Simulation summary

CaBiO2Br (P21/m)
functional: DFT (r2SCAN)
optical dielectric constant calculated with r2SCAN: 4.01

Rb2WO4 (Fd-3m)
functional: DFT (r2SCAN)
optical dielectric constant calculated with r2SCAN: 2.65